DFT results

r2SCAN+SOC run on (110) Heusler ScCu2Ga surface in #225, 6.5 Å thick finished: DOS within ~0.2 eV of E_F = 0.491 states/eV per atom
DFT-PBEsol run on HfNbInC in P-3m1 finished: DOS within ~0.2 eV of E_F = 0.293 states/eV per atom, VRH shear modulus G = 105.6 GPa, E_Hill = 258.5 GPa, elastic stiffness c11 = 307.7 GPa, elastic stiffness c12 = 79.43 GPa, elastic stiffness c13 = 89.50 GPa
r2SCAN+SOC run on (100) RuSn2 surface in #140, 15.9 Å thick finished: DOS within ~0.2 eV of E_F = 0.682 states/eV per atom
HSE12s run on DyAgPb in P63mc finished: DOS within ~0.2 eV of E_F = 0.132 states/eV per atom, spin polarisation near the Fermi level = 34.41 %, largest single-site spin moment (m_max) = 5.078 Bohr magnetons
DFT-HSE06 run on HfV2Ga4 in #139 finished: DOS within ~0.2 eV of E_F = 0.261 states/eV per atom
DFT-HSE06 run on (10-10) MgNi4Ga3 surface in #166, 3.6 Å thick finished: DOS within ~0.2 eV of E_F = 0.354 states/eV per atom
DFT-PBEsol run on La2Mn2CGe2 in C2/m, (010) surface, 10.2 Å film (remark: doubtful) finished: DOS within ~0.2 eV of E_F = 0.742 states/eV per atom, spin polarisation near the Fermi level = -4.03 %, largest single-site spin moment (m_max) = 2.216 Bohr magnetons
r2SCAN+rVV10 run on Ti3Ru in Immm finished: DOS within ~0.2 eV of E_F = 0.998 states/eV per atom, Fermi-surface average of v_F = 2.766 10⁵ m/s
DFT-r2SCAN run on (001) Mg2YGa4 surface in #15, 11.5 Å thick finished: DOS within ~0.2 eV of E_F = 0.441 states/eV per atom
HSE12 run on Co4NiIn5 in #123 finished: DOS within ~0.2 eV of E_F = 0.318 states/eV per atom, spin polarisation near the Fermi level = -50.28 %, largest single-site spin moment (m_max) = 1.747 Bohr magnetons
N12-SX run on (11-20) BaSrPdGa surface in #160, 4.4 Å thick finished: DOS within ~0.2 eV of E_F = 0.560 states/eV per atom
vdW-DF-C09 run on Sc2PTe2 in #166, ultrathin sheet, 2 monolayers finished: DOS within ~0.2 eV of E_F = 0.510 states/eV per atom
vdW-DF3-opt2 run on MgTaRh2 in #139 finished: DOS within ~0.2 eV of E_F = 0.392 states/eV per atom, Fermi-surface average of v_F = 5.095 10⁵ m/s
DFT-r2SCAN run on (100) MgLa2P2 surface in #127, 11.5 Å thick finished: DOS within ~0.2 eV of E_F = 0.353 states/eV per atom
DFT-r2SCAN run on (010) Hf2CoSi2 surface in #12, 3.8 Å thick finished: DOS within ~0.2 eV of E_F = 0.792 states/eV per atom
DFT-r2SCAN run on (001) La2NiS surface in #63, 4.1 Å thick (remark: doubtful) finished: DOS within ~0.2 eV of E_F = 0.811 states/eV per atom